With HSE06 hybrid DFT, we obtain for YGaSnSi (space group P4/mmm) (+1% biaxial strain in the (110) plane) a volume of 21.4 Å³/atom.